{"compound": "B2 ruthenium aluminide", "system": "crystal structure from r2SCAN", "method": "r2SCAN + Boltzmann transport with a constant relaxation time", "remark": "this method missed its lab check on Hall coefficients for a constant mean free path", "normal Hall coefficient at 295 K (low field, negative for n-type conduction) [×10⁻¹⁰ m³/C]": 1.17}
{"compound": "Ti2AlN", "space_group": "P63/mmc", "system": "r2SCAN structure", "method": "HSE06 + Boltzmann transport with a constant relaxation time", "remark": "the same calculation in r2SCAN missed its lab check on Hall coefficients for a constant mean free path", "ordinary Hall coefficient R0 at 295 K in a weak field parallel to a (negative for electron-like carriers) [×10⁻¹⁰ m³/C]": -2.19, "weak-field ordinary Hall constant at 295 K for a c-axis field (positive if hole-like) [×10⁻¹⁰ m³/C]": -2.46, "low-field ordinary Hall constant at 295 K, averaged over field directions (positive if hole-like) [×10⁻¹⁰ m³/C]": -2.28}
{"compound": "Zr2Ag", "space_group": "I4/mmm, #139", "system": "crystal structure from r2SCAN", "method": "HSE06 + Boltzmann transport with a constant mean free path", "remark": "the same calculation in r2SCAN missed its lab check; the mean Hall coefficient's sign depends on the scattering that is assumed", "ordinary Hall coefficient R0 at 295 K in a weak field parallel to a (negative for electron-like carriers) [×10⁻¹⁰ m³/C]": 4.39, "weak-field ordinary Hall constant at 295 K for a c-axis field (positive if hole-like) [×10⁻¹⁰ m³/C]": 1.11, "low-field ordinary Hall constant at 295 K, averaged over field directions (positive if hole-like) [×10⁻¹⁰ m³/C]": 3.29}
{"compound": "vulcanite CuTe", "space_group": "Pmmn", "system": "r2SCAN structure, axes a < b < c", "method": "HSE06 + Boltzmann transport with a constant relaxation time", "remark": "the same calculation in r2SCAN missed its lab check on Hall coefficients for a constant mean free path; without dispersion, so weakly bound layers or chains may lie too far apart; the lattice has imaginary phonons at 295 K in one or more functionals; so anisotropic that a polycrystal's value can lie far from the mean; numerically unsure, as it hardly conducts in one direction", "ordinary Hall coefficient R0 at 295 K in a weak field parallel to a (negative for electron-like carriers) [×10⁻¹⁰ m³/C]": -0.917, "ordinary RH (B ∥ b, B → 0, 295 K) [×10⁻¹⁰ m³/C]": -3.65, "weak-field ordinary Hall constant at 295 K for a c-axis field (positive if hole-like) [×10⁻¹⁰ m³/C]": 1.11, "low-field ordinary Hall constant at 295 K, averaged over field directions (positive if hole-like) [×10⁻¹⁰ m³/C]": -1.15}
{"compound": "LuAu4", "space_group": "I4/m, #87", "system": "crystal structure from r2SCAN", "method": "LAK + Boltzmann transport with a constant relaxation time", "remark": "the same calculation in r2SCAN missed its lab check on Hall coefficients for a constant mean free path", "ordinary Hall coefficient R0 at 295 K in a weak field parallel to a (negative for electron-like carriers) [×10⁻¹⁰ m³/C]": 2.23, "weak-field ordinary Hall constant at 295 K for a c-axis field (positive if hole-like) [×10⁻¹⁰ m³/C]": -1.10, "low-field ordinary Hall constant at 295 K, averaged over field directions (positive if hole-like) [×10⁻¹⁰ m³/C]": 1.12}
{"compound": "L12 TaRh3", "space_group": "Pm-3m, #221", "system": "crystal structure from r2SCAN", "method": "PBEsol + Boltzmann transport with a constant relaxation time", "remark": "the same calculation in r2SCAN missed its lab check on Hall coefficients for a constant mean free path", "normal Hall coefficient at 295 K (low field, negative for n-type conduction) [×10⁻¹⁰ m³/C]": 2.65}
{"compound": "B20 PtGa", "system": "crystal structure from r2SCAN", "method": "r2SCAN + Boltzmann transport with a constant relaxation time", "remark": "this method missed its lab check on Hall coefficients for a constant mean free path", "normal Hall coefficient at 295 K (low field, negative for n-type conduction) [×10⁻¹⁰ m³/C]": 7.50}
{"compound": "YAuSn", "space_group": "P6_3mc, #186", "system": "crystal structure from r2SCAN", "method": "LAK + Boltzmann transport with a constant relaxation time", "remark": "the same calculation in r2SCAN missed its lab check on Hall coefficients for a constant mean free path; the mean Hall coefficient's sign depends on the scattering that is assumed", "ordinary Hall coefficient R0 at 295 K in a weak field parallel to a (negative for electron-like carriers) [×10⁻¹⁰ m³/C]": 149, "weak-field ordinary Hall constant at 295 K for a c-axis field (positive if hole-like) [×10⁻¹⁰ m³/C]": 225, "low-field ordinary Hall constant at 295 K, averaged over field directions (positive if hole-like) [×10⁻¹⁰ m³/C]": 174}
{"compound": "SrZn11", "space_group": "I4_1/amd, #141", "system": "crystal structure from r2SCAN", "method": "r2SCAN with spin–orbit coupling + Boltzmann transport with a constant relaxation time", "remark": "the same calculation in r2SCAN missed its lab check on Hall coefficients for a constant mean free path; the mean Hall coefficient's sign depends on the scattering that is assumed", "ordinary Hall coefficient R0 at 295 K in a weak field parallel to a (negative for electron-like carriers) [×10⁻¹⁰ m³/C]": -1.47, "weak-field ordinary Hall constant at 295 K for a c-axis field (positive if hole-like) [×10⁻¹⁰ m³/C]": -0.757, "low-field ordinary Hall constant at 295 K, averaged over field directions (positive if hole-like) [×10⁻¹⁰ m³/C]": -1.23}
{"compound": "La4Al5Br2", "space_group": "Cmmm", "system": "r2SCAN structure, axes c < a < b", "method": "r2SCAN with spin–orbit coupling + Boltzmann transport with a constant mean free path", "remark": "the same calculation in r2SCAN missed its lab check; so anisotropic that a polycrystal's value can lie far from the mean", "ordinary Hall coefficient R0 at 295 K in a weak field parallel to a (negative for electron-like carriers) [×10⁻¹⁰ m³/C]": -8.36, "ordinary RH (B ∥ b, B → 0, 295 K) [×10⁻¹⁰ m³/C]": -7.43, "weak-field ordinary Hall constant at 295 K for a c-axis field (positive if hole-like) [×10⁻¹⁰ m³/C]": -7.44, "low-field ordinary Hall constant at 295 K, averaged over field directions (positive if hole-like) [×10⁻¹⁰ m³/C]": -7.74}
{"compound": "La3PbC", "space_group": "Pm-3m", "system": "r2SCAN structure", "method": "PBEsol + Boltzmann transport with a constant relaxation time", "remark": "the same calculation in r2SCAN missed its lab check on Hall coefficients for a constant mean free path", "normal Hall coefficient at 295 K (low field, negative for n-type conduction) [×10⁻¹⁰ m³/C]": -6.42}
{"compound": "thallium monosulfide", "space_group": "R-3m, #166", "method": "PBEsol + Boltzmann transport with electron-phonon scattering", "remark": "the same calculation in r2SCAN missed its lab check on Hall coefficients for a constant mean free path; without dispersion, so weakly bound layers or chains may lie too far apart; it has a gap, or nearly one, in some functional, so may be no metal; so anisotropic that a polycrystal's value can lie far from the mean", "ordinary Hall coefficient R0 at 295 K in a weak field parallel to a (negative for electron-like carriers) [×10⁻¹⁰ m³/C]": -36.0, "weak-field ordinary Hall constant at 295 K for a c-axis field (positive if hole-like) [×10⁻¹⁰ m³/C]": -22.9, "low-field ordinary Hall constant at 295 K, averaged over field directions (positive if hole-like) [×10⁻¹⁰ m³/C]": -31.6, "phonon-limited Hall mobility at 295 K from direction-averaged transport coefficients [cm2/V·s]": 43}
{"compound": "LiLuSn", "space_group": "P63mc", "system": "r2SCAN structure", "method": "LAK + Boltzmann transport with a constant mean free path", "remark": "the same calculation in r2SCAN missed its lab check; a component's sign depends on the scattering that is assumed", "ordinary Hall coefficient R0 at 295 K in a weak field parallel to a (negative for electron-like carriers) [×10⁻¹⁰ m³/C]": -2.76, "weak-field ordinary Hall constant at 295 K for a c-axis field (positive if hole-like) [×10⁻¹⁰ m³/C]": 2.22, "low-field ordinary Hall constant at 295 K, averaged over field directions (positive if hole-like) [×10⁻¹⁰ m³/C]": -1.10}
{"compound": "Y4RuCd", "space_group": "F-43m, #216", "system": "crystal structure from r2SCAN", "method": "HSE06 + Boltzmann transport with a constant relaxation time", "remark": "the same calculation in r2SCAN missed its lab check on Hall coefficients for a constant mean free path", "normal Hall coefficient at 295 K (low field, negative for n-type conduction) [×10⁻¹⁰ m³/C]": -3.81}
{"compound": "BaRu3Sn6", "space_group": "Cmcm, #63", "system": "after r2SCAN structural relaxation, unit cell with c < a < b", "method": "PBEsol + Boltzmann transport with a constant relaxation time", "remark": "the same calculation in r2SCAN missed its lab check on Hall coefficients for a constant mean free path; so anisotropic that a polycrystal's value can lie far from the mean", "ordinary Hall coefficient R0 at 295 K in a weak field parallel to a (negative for electron-like carriers) [×10⁻¹⁰ m³/C]": -12.5, "ordinary RH (B ∥ b, B → 0, 295 K) [×10⁻¹⁰ m³/C]": 9.84, "weak-field ordinary Hall constant at 295 K for a c-axis field (positive if hole-like) [×10⁻¹⁰ m³/C]": 26.9, "low-field ordinary Hall constant at 295 K, averaged over field directions (positive if hole-like) [×10⁻¹⁰ m³/C]": 8.07}
{"compound": "β1-Mg3In", "system": "crystal structure from r2SCAN", "method": "LAK + Boltzmann transport with a constant relaxation time", "remark": "the same calculation in r2SCAN missed its lab check on Hall coefficients for a constant mean free path", "ordinary Hall coefficient R0 at 295 K in a weak field parallel to a (negative for electron-like carriers) [×10⁻¹⁰ m³/C]": 1.48, "weak-field ordinary Hall constant at 295 K for a c-axis field (positive if hole-like) [×10⁻¹⁰ m³/C]": -0.547, "low-field ordinary Hall constant at 295 K, averaged over field directions (positive if hole-like) [×10⁻¹⁰ m³/C]": 0.801}
{"compound": "TaRhSi", "space_group": "Pnma, #62", "system": "at the r2SCAN equilibrium geometry, lattice constants ordered b < a < c", "method": "r2SCAN + Boltzmann transport with a constant mean free path", "remark": "this method missed its lab check; the mean Hall coefficient's sign depends on the scattering that is assumed; the bands' parts of the mean Hall coefficient nearly cancel, so unequal scattering could change even its sign", "ordinary Hall coefficient R0 at 295 K in a weak field parallel to a (negative for electron-like carriers) [×10⁻¹⁰ m³/C]": 10.1, "ordinary RH (B ∥ b, B → 0, 295 K) [×10⁻¹⁰ m³/C]": 15.3, "weak-field ordinary Hall constant at 295 K for a c-axis field (positive if hole-like) [×10⁻¹⁰ m³/C]": -6.40, "low-field ordinary Hall constant at 295 K, averaged over field directions (positive if hole-like) [×10⁻¹⁰ m³/C]": 6.33}
{"compound": "ruthenium", "method": "PBEsol + Boltzmann transport with electron-phonon scattering", "remark": "the same calculation in r2SCAN missed its lab check on Hall coefficients for a constant mean free path", "ordinary Hall coefficient R0 at 295 K in a weak field parallel to a (negative for electron-like carriers) [×10⁻¹⁰ m³/C]": 1.76, "weak-field ordinary Hall constant at 295 K for a c-axis field (positive if hole-like) [×10⁻¹⁰ m³/C]": 1.80, "low-field ordinary Hall constant at 295 K, averaged over field directions (positive if hole-like) [×10⁻¹⁰ m³/C]": 1.77, "phonon-limited Hall mobility at 295 K from direction-averaged transport coefficients [cm2/V·s]": 30}
{"compound": "SrIn4", "space_group": "C2/m", "system": "r2SCAN structure, axes b < c < a", "method": "r2SCAN with spin–orbit coupling + Boltzmann transport with a constant mean free path", "remark": "the same calculation in r2SCAN missed its lab check; the mean Hall coefficient's sign depends on the scattering that is assumed; so anisotropic that a polycrystal's value can lie far from the mean", "low-field ordinary Hall constant at 295 K, averaged over field directions (positive if hole-like) [×10⁻¹⁰ m³/C]": -1.86}
{"compound": "ZrGeSb", "space_group": "P4/nmm, #129", "system": "crystal structure from r2SCAN", "method": "r2SCAN with spin–orbit coupling + Boltzmann transport with a constant relaxation time", "remark": "the same calculation in r2SCAN missed its lab check on Hall coefficients for a constant mean free path; a component's sign depends on the scattering that is assumed; so anisotropic that a polycrystal's value can lie far from the mean", "ordinary Hall coefficient R0 at 295 K in a weak field parallel to a (negative for electron-like carriers) [×10⁻¹⁰ m³/C]": -2.08, "weak-field ordinary Hall constant at 295 K for a c-axis field (positive if hole-like) [×10⁻¹⁰ m³/C]": 2.81, "low-field ordinary Hall constant at 295 K, averaged over field directions (positive if hole-like) [×10⁻¹⁰ m³/C]": -0.448}
{"compound": "CaCdPb", "space_group": "P-62m", "system": "r2SCAN structure", "method": "r2SCAN + Boltzmann transport with a constant relaxation time", "remark": "this method missed its lab check on Hall coefficients for a constant mean free path; a component's sign depends on the scattering that is assumed", "ordinary Hall coefficient R0 at 295 K in a weak field parallel to a (negative for electron-like carriers) [×10⁻¹⁰ m³/C]": -8.52, "weak-field ordinary Hall constant at 295 K for a c-axis field (positive if hole-like) [×10⁻¹⁰ m³/C]": 2.53, "low-field ordinary Hall constant at 295 K, averaged over field directions (positive if hole-like) [×10⁻¹⁰ m³/C]": -4.83}
{"compound": "Zr2NiAs2", "space_group": "P6_3/mmc, #194", "system": "crystal structure from r2SCAN", "method": "r2SCAN + Boltzmann transport with a constant relaxation time", "remark": "this method missed its lab check on Hall coefficients for a constant mean free path", "ordinary Hall coefficient R0 at 295 K in a weak field parallel to a (negative for electron-like carriers) [×10⁻¹⁰ m³/C]": -37.4, "weak-field ordinary Hall constant at 295 K for a c-axis field (positive if hole-like) [×10⁻¹⁰ m³/C]": -29.5, "low-field ordinary Hall constant at 295 K, averaged over field directions (positive if hole-like) [×10⁻¹⁰ m³/C]": -34.7}
{"compound": "Chevrel-phase SnMo6Se8", "system": "crystal structure from r2SCAN", "method": "PBEsol + Boltzmann transport with a constant relaxation time", "remark": "the same calculation in r2SCAN missed its lab check on Hall coefficients for a constant mean free path; the mean Hall coefficient's sign depends on the scattering that is assumed", "ordinary Hall coefficient R0 at 295 K in a weak field parallel to a (negative for electron-like carriers) [×10⁻¹⁰ m³/C]": 2.52, "weak-field ordinary Hall constant at 295 K for a c-axis field (positive if hole-like) [×10⁻¹⁰ m³/C]": -12.9, "low-field ordinary Hall constant at 295 K, averaged over field directions (positive if hole-like) [×10⁻¹⁰ m³/C]": -2.62}
{"compound": "L12 NbRu3", "system": "crystal structure from r2SCAN", "method": "r2SCAN + Boltzmann transport with a constant relaxation time", "remark": "this method missed its lab check on Hall coefficients for a constant mean free path", "normal Hall coefficient at 295 K (low field, negative for n-type conduction) [×10⁻¹⁰ m³/C]": 1.44}